Computed values

Formula	Symmetry	Method	Remark	Result
K₃VMo₃O₁₃·2H₂O	C2/m, No. 12	DFT (r2SCAN)	-	nearest neighbours (O–H) 0.97 Å; nearest neighbours (V–O) 1.62 Å; nearest neighbours (Mo–O) 1.71 Å; nearest neighbours (K–O) 2.61 Å
C36 TaZn₂	-	DFT (r2SCAN)	metallic, and in good metals electrons carry most of the heat	bulk over shear modulus 1.62; longitudinal sound speed 5.10 km/s; transverse sound speed 2.97 km/s; mean sound speed 3.29 km/s; Debye temperature 402 K; minimum lattice thermal conductivity 1.0 W/(m K)